First-principles data

rhodium aluminide (RhAl) (Pm-3m, No. 221), slip by 1/2[1-11] on the (110) plane, under 2% compressive biaxial strain in the plane by LDA on r2SCAN geometries (remark: not checked against measurements) => fault energy after the whole slip (relaxed only along the normal) 1187 mJ/m²